Simulation summary

Crystal & Space group & Theory & Result \\
\hline
VNa$_2$Br$_4$ & Cmmm & r2SCAN+U+rVV10 & magnetic polarization J 0.18 T \\
ZnSr$_5$ & C2/m & DFT (r2SCAN) & magnetic moment per atom 0.01 μB per atom \\
MnNiRb$_2$Cl$_6$ & R-3m & r2SCAN+U+rVV10 & average volume per atom 24.6 A^3/atom \\
BiRb & P2$_1$/c & r2SCAN+rVV10 & calculated E$_{gap}$ 0.59 eV \\
Br$_3$Cl & P-1 & r2SCAN+rVV10 & mean Br Bader volume 32.4 Å³; mean Cl Bader volume 28.5 Å³ \\
Sn$_4$GeTe$_4$Se & R3m & r2SCAN+rVV10 & Sn 5s electron count per atom (filled states) 1.9; Sn 5s-band center vs. VBM (occupied states) -6.53 eV; Sn 5p electron count per atom (filled states) 2.0; Ge 4s electron count per atom (filled states) 1.9; Ge 4s-band center vs. VBM (occupied states) -7.69 eV; Ge 4p electron count per atom (filled states) 2.1 \\
BaNa$_4$Sb$_2$ & R-3m & DFT (r2SCAN) & r2SCAN gap without SOC 1.41 eV \\
LaRu3Ga2 & P6/mmm & DFT (r2SCAN) & spectral reflectance R(λ) at 450 nm 51 %; spectral reflectance R(λ) at 550 nm 55 %; spectral reflectance R(λ) at 633 nm 61 %; spectral reflectance R(λ) at 650 nm 62 % \\